Computed values

crystal & system & theory & remark & result \\
\hline
hydroxylated monoclinic HfO$_2$($\bar{1}$11) with terminal and bridging OH densities of 2.3 and 2.3 nm⁻² respectively & band of the O-H stretch of hydrogen-bonded OH bonded to two Hf (2 modes per cell) at the reacting site before the step O-H* + SiMe3(NMe2) → O-SiMe3* + HNMe2, 1.3 nm² surface cell & r2SCAN+rVV10 & such values missed their lab check in r2SCAN+rVV10 & intensity-weighted average harmonic wavenumber 3110 cm^-1; harmonic band position after H → D exchange 2269 cm^-1 \\
the aqueous reaction HF + Ge(OH)3(OGeF(OH)2) → GeF2(OH)2 + Ge(OH)4 & undissociated molecules at 1 mol/L in pure water, no explicit solvent & PBE0-D3(BJ)/SMD//B3LYP-D4 & checked against only a few measurements; the continuum hydrates HF too weakly & reaction Gibbs energy Δ$_r$G at 25 °C -20.6 kJ mol⁻¹ \\
dissociative electron capture by gaseous ClNO to give NCl + O⁻ & - & PBE0-D3(BJ)//ωB97X-D3(BJ) & not checked against measurements & thermochemical reaction threshold ΔE(0 K) 3.81 eV \\
a-SiO$_2$ surface with OH coverage of 4.1 nm⁻² & etch step (*O)3SiF + CH3F(g) → (*O)2SiF2 + *OCH3 (CH3F breaking the Si-O back bond), Si site with initial bond lengths Si-F 1.58 Å and Si-O 1.60, 1.61, 1.63 Å, breaking the 1.63 Å bond, 1.45 nm² cell & transition-state theory on HSE06-D3(BJ)//r2SCAN+rVV10 & r2SCAN+rVV10 missed its lab check on barriers; one patch of a glass that a learned potential made; one site of one small amorphous model; the reference surface relaxed to a lower form; the surface is metastable, as it has a lower form & log10(r/s⁻¹) for barrier crossing per vacant site from the gas at 1 Torr and 25 °C -38.4; log10(r/s⁻¹) for barrier crossing per vacant site from the gas at 1 Torr and 250 °C -21.0; log10(r/s⁻¹) for barrier crossing per vacant site from the gas at 1 Torr and 600 °C -11.4; common logarithm of the rate coefficient in s⁻¹ for crossing the barrier from the adsorbed state at 25 °C -34.1; common logarithm of the rate coefficient in s⁻¹ for crossing the barrier from the adsorbed state at 250 °C -14.5; common logarithm of the rate coefficient in s⁻¹ for crossing the barrier from the adsorbed state at 600 °C -4.0 \\
indium phosphide InP & indium-site tantalum, under the most favourable growth conditions for the dopant, Δμ_Ta = -1.86 eV and Δμ_In = -0.48 eV relative to the elemental phases & r2SCAN+rVV10 with HSE06 band edges & not checked against measurements & formation energy at the VBM for charge state +2 1.38 eV; formation energy at the VBM for charge state +1 1.96 eV; formation energy at the VBM for charge state 0 2.87 eV; formation energy at the VBM for charge state -1 4.83 eV; midgap formation energy 2.66 eV \\
amorphous In-Zn oxide (In:Zn = 1:1) & O atom (bonded to 1 In and 3 Zn; 2.95 Å from the defect) at interstitial H (charge -1; as a hydroxyl; nearest metals Zn at 2.4 Å, Zn at 2.4 Å, Zn at 2.5 Å, In at 2.7 Å and In at 3.0 Å) & HSE06 on r2SCAN geometries & such values missed their lab check; a learned potential made the glass; it may ionize in a larger cell; metals trap two of the electrons, and in HSE06 such forms are almost never as stable as charge +1 & nuclear quadrupole coupling constant C_Q of ¹⁷O 3.02 MHz \\
amorphous multicomponent oxide with In, Ga and Zn cations in a mole ratio of 1:1:4 & Zn atom (bonded to 4 O; 3.93 Å from the defect) at an O vacancy (charge 0; the missing O was bonded to 1 Ga and 2 Zn; nearest metals Ga at 1.5 Å, Zn at 1.7 Å, Zn at 1.7 Å, Zn at 3.4 Å and Zn at 3.4 Å) & HSE06 on r2SCAN geometries & such values missed their lab check; a learned potential made the glass & ⁶⁷Zn quadrupolar coupling constant C_Q -20.1 MHz \\
Be-alloyed rock-salt MgO containing 2 Be in place of Mg per 16 formula units & one quasi-random cell, stress-free, space group Cm, pseudocubic axes a ≤ b ≤ c, single domain at 0 K and fixed strain & GGA-PBEsol & not checked against measurements; r2SCAN+rVV10 misses the rise in permittivity seen in real (Be,Mg)O films & large-signal ε$_r$ (E ∥ c, ±1 MV/cm) 10.9; dielectric polarization induced by a c-axis bias of 1 MV/cm of the stiffer polarity 0.87 μC cm⁻²; volumetric energy density stored at a c-axis bias of 1 MV/cm of the stiffer polarity 0.44 J/cm³; electric polarisation induced by a 1 MV/cm field in the more polarisable sense of the c axis 0.88 μC cm⁻²; ESD at 1 MV/cm (along c, softer polarity) 0.44 J/cm³ \\
gas-phase dissociative ionization e⁻ + MoF5(NHMe) → MoF4(NHMe) + F⁺ + 2 e⁻ & - & PBE0-D3(BJ)//ωB97X-D3(BJ) & not checked against measurements & thermochemical reaction threshold ΔE(0 K) 20.61 eV \\
*CH$_3$CH$_2$CH$_2$CH$_2$ → *CH$_3$CH$_2$CH$_2$CH + *H over Rh(111) & - & rev-vdW-DF2 & not checked against measurements & reaction energy for separately adsorbed reactants and products -0.30 eV \\
hydrogen-terminated Si(110) surface & reaction H* + H* → H2(g) (recombinative desorption) at two bonded surface atoms (Ge-H and Ge-H), 1.25 nm² supercell & HSE06-D3(BJ)//r2SCAN+rVV10 with a ωB97M-V cluster correction & not checked against measurements; other bonds change too; the surface rearranged as it relaxed & reaction energy ΔE$_r$ to the isolated products 1.61 eV; reaction energy with products still adsorbed 1.52 eV; energy needed to release the adsorbed product into the gas phase 0.09 eV \\
gas-phase dissociation Mg(OEt)2 → Mg(OEt) + OEt & - & PBE0-D3(BJ)//ωB97X-D3(BJ) & not checked against measurements; a structure keeps a stray imaginary mode & BDE at 0 K 3.71 eV \\
N_S in free-standing monolayer 1T-ZrS$_2$ & - & r2SCAN+rVV10 & such values missed their lab check & charge-state transition level (2+/1+) referenced to the VBM -0.31 eV; charge-state transition level (2+/1+) under the CBM 1.84 eV; CTL (+2/+1) w.r.t. vacuum -7.11 eV; charge-state transition level (1+/1-) referenced to the VBM -0.02 eV; charge-state transition level (1+/1-) under the CBM 1.56 eV; CTL (+1/-1) w.r.t. vacuum -6.82 eV \\
gaseous ZnMe(NEt2) & name: (diethylamido)(methyl)zinc & r2SCAN-D4//ωB97X-D3(BJ) & not checked against measurements; the ion is at best metastable & electron affinity E(optimized neutral) − E(optimized anion) -0.34 eV; negative-ion vertical detachment energy 0.74 eV \\
Si$_3$N$_4$ & Si knock-on, beta-Si$_3$N$_4$ lattice, 182-atom simulation box at 0 K, single 74 eV recoil event from a site 4-fold coordinated by N, roughly 3° off [$\bar{1}$010], 55° off head-on with a bonded neighbor, N atom 3.2 Å along and 0.9 Å off the launch line & r2SCAN molecular dynamics & - & distance of the primary knock-on atom (PKA) from its initial position at 37.54 fs 4.66 Å; distance of the primary knock-on atom (PKA) from its initial position at 54.43 fs 5.10 Å; distance of the primary knock-on atom (PKA) from its initial position at 83.56 fs 5.33 Å; distance of the primary knock-on atom (PKA) from its initial position at 123.54 fs 5.00 Å; distance of the primary knock-on atom (PKA) from its initial position at 184.74 fs 4.90 Å; distance of the primary knock-on atom (PKA) from its initial position at 275.5 fs 5.61 Å \\
aqueous conversion of [Mg(C4H4O6)(H2O)5] (octahedral, singlet, ligand bound by 1 carboxyl O, protonated at alcohol O ×2) to [Mg(C4H4O6)(H2O)3] (octahedral, singlet, ligand bound by 1 alcohol OH and 2 carboxyl O, protonated at alcohol O and coordinated alcohol O) & balanced by liquid water; ligand, in any protonation state: L-tartrate & ωB97M-V/SMD//B3LYP-D4 with 12 explicit outer waters and a learned potential's vibrations & not checked against measurements; unsure by about 10 kJ/mol & standard ΔG at 25 °C 14.0 kJ mol⁻¹ \\